Computed values

At the one-shot HSE06 on r²SCAN+rVV10 orbitals and geometries level, an unsupported (011) nanosheet comprising 3 cationic layers of m-HfO2 (P21/c) (unpassivated) (remark: this method missed its lab check; the k-mesh can miss a band edge) shows an ionization energy from the bulk VBM at the surface with the higher vacuum level of 7.94 eV and an ionization energy (IE) from the bulk VBM to the lower of the two faces' vacuum levels of 7.29 eV.
According to HSE06 on r²SCAN+rVV10 geometries, a free-standing (011) slab of polar orthorhombic (Pca21) Hf0.5Zr0.5O2 with 6 cation layers (polar c axis, layer-by-layer Hf/Zr ordering, coverage of 3 H2O on each face with 1 H⁺ relocated from the positive to the negative face, both per 37 Å²) (remark: not checked against measurements; some molecules are loosely bound and turn easily; sensitive to the arrangement of H; the k-mesh can miss a band edge) has an ionization potential of the positively poled surface of 7.29 eV, an ionisation potential at the negatively polarised face of 7.52 eV, an electron affinity E_vac − E_C on the side with positive bound polarization charge of 1.41 eV, an E_ea (negatively polarised face) of 1.64 eV and a computed energy gap (counting any surface states) of 5.9 eV.
At the one-shot HSE06 on r²SCAN+rVV10 orbitals and geometries level, an unsupported (111) nanosheet comprising 5 cationic layers of m-ZrO2 (P21/c) (1 O removed per 49 Å² of each surface, with 2 Cl added in place of each) (remark: not checked against measurements; the k-mesh can miss a band edge) shows a surface ionization potential on the side where the vacuum level lies higher of 8.58 eV, a surface ionization potential on the side where the vacuum level lies lower of 8.20 eV, an EA (higher-vacuum-level surface) of 3.84 eV, an electron affinity relative to the lower of the film's two vacuum levels of 3.47 eV and a computed energy gap (counting any surface states) of 4.7 eV.